According to r2SCAN meta-GGA, LaNb3O9 (space group No. 5) has a shortest Nb–O distance of 1.86 Å and a shortest La–O distance of 2.58 Å. At the HSE06 + spin-orbit coupling level, Hg2Ge2AsP3 (space group No. 5) shows an intrinsic thermopower along the most conductive direction at 300 K of -355 μV/K, an intrinsic thermopower along the most conductive direction at 600 K of -260 μV/K, an intrinsic thermopower along the most conductive direction at 900 K of -185 μV/K, a Seebeck coeff. (intrinsic, 2nd most conductive direction, 300 K) of -651 μV/K, a Seebeck coeff. (intrinsic, 2nd most conductive direction, 600 K) of -308 μV/K and a Seebeck coeff. (intrinsic, 2nd most conductive direction, 900 K) of -198 μV/K.